DFT results

Crystal & Space group & Theory & Average volume per atom [Å3/atom] \\
\hline
Sc₄Ir₂Zn & #166 & PBEsol & 18.5 \\